Calculated properties

r²SCAN+rVV10 with HSE06 band edges predicts that F-43m BeTe(110) on Pnma LaGaO3(100) has a valence offset (film less substrate) of 4.18 eV and a conduction offset (film less substrate) of 1.06 eV.

r²SCAN+rVV10 gives SrCO3(101) [Pnma]/ZrO2(110) [Fm-3m] a work of separation of 1.11 J/m², a shortest distance across of 2.23 Å and an interface dipole of -0.938 eV.

r²SCAN+rVV10 with HSE06 band edges gives the Rb2PbCl6(110) [Fm-3m]/BaSnO3(110) [Pm-3m] heterointerface a valence offset (film less substrate) of -0.940 eV and a conduction offset (film less substrate) of -1.25 eV.

r²SCAN+rVV10 with HSE06 band edges predicts that the B6P(10-11) [R-3m]/GeTe(11-20) [R3m] heterointerface has a valence offset (film less substrate) of -1.70 eV and a conduction offset (film less substrate) of 0.802 eV.

r²SCAN+rVV10 gives PtSn(10-11) [P63/mmc]/PdTe(10-11) [P63/mmc], lattice match 2 a work of separation of 2.20 J/m², a shortest distance across of 2.73 Å and a contact potential of -0.108 eV.

r²SCAN+rVV10 gives NbPd3(101) [I4/mmm]/NaInSe2(01-12) [R-3m] (remark: this method failed a lab check: work of separation) a work of separation of 2.50 J/m².

r²SCAN with HSE06 band edges predicts that the V/SiGe(110) interface (remark: this method failed a lab check: a barrier's change between two nitrides or other such compounds on Si or Ge) has an electron barrier of 0.672 eV and a hole barrier of 0.363 eV.

an optimally tuned hybrid with spin-orbit coupling gives Rb2LaNb2O7Cl [P4/mmm] a theoretical band gap of 4.69 eV.

r²SCAN+rVV10 with HSE06 band edges gives BN on HfS3 an electron barrier from the lower sheet into the upper of 3.59 eV.

r²SCAN+rVV10 predicts that P-3m1 SrMg2As2(0001) on P-3m1 Tm2O2S(0001) has a work of separation of 0.756 J/m², a shortest distance across of 2.10 Å and an interface dipole of 0.300 eV.

r²SCAN+rVV10 with HSE06 band edges gives I41/amd TaBO4(100) on Pm-3m TlBr(110) a valence offset (film less substrate) of -2.18 eV and a conduction offset (film less substrate) of 1.27 eV.

r²SCAN+rVV10 with HSE06 band edges gives Pm-3m HoMg(110) on C2/c Ba2ZnO3(001) (remark: this method failed a lab check: a barrier's change between two metals on one substrate; 4f levels left out) an electron barrier of 0.295 eV and a hole barrier of 4.17 eV.

r²SCAN+rVV10 with HSE06 band edges predicts that a PtTe2(0001) [P-3m1] contact to SrF2(111) [Fm-3m] (remark: this method failed a lab check: a barrier's change between two metals on one substrate) has an electron barrier of 4.17 eV and a hole barrier of 4.90 eV.

r²SCAN+rVV10 gives HfO2(110) [Fm-3m]/CoCr2O4(110) [Fd-3m] a work of separation of 2.48 J/m², a shortest distance across of 1.95 Å and an interface dipole of -1.62 eV.

r²SCAN+rVV10 predicts that bilayer ZrTeSe has a normal stiffness of 56.0 GPa/nm, a shear stiffness of 17.8 GPa/nm and a gap between the layers' outermost nuclei of 3.18 Å.

r²SCAN+rVV10 predicts that TiAl3(001) [I4/mmm]/SrO(100) [Fm-3m], lattice match 2 has a shortest distance across of 2.12 Å and an interface dipole of 4.11 eV.